DFT results

AuCu4 (space group I4/m) by PET-OMat-S (machine-learned potential) -> atomic volume 13 Å^3/atom
BeCu2SnTe4 (space group I-4), -0.8% uniaxial strain along [100] by HISS -> atomic volume 27 Å^3/atom
ordered BaCdSi0.25Ge0.75 (space group I4mm, no. 107) by PBEsol -> bulk modulus K 37 GPa
ScZnAlO4 (space group R3m, no. 160) by PBEsol (remark: without LO-TO splitting) -> top zone-centre optical mode 693 cm^-1
GeSi10C (space group P3m1, no. 156), -3% biaxial strain in the (0001) plane by AM05 -> atomic volume 18 Å^3/atom
Cd4Hg2S4TeSe (space group P1), +4.5% biaxial strain in the (001) plane by MACE-MPA-0 (machine-learned potential) -> lowest optical-branch frequency at the BZ center (negative for an imaginary mode) 18.13 cm^-1
scandium sesquitelluride (space group R-3c, no. 167) by PBEsol -> calculated band gap Eg 0.2 eV
NiZrF6 (space group Fm-3m, no. 225) by r2SCAN -> calculated band gap Eg 3.4 eV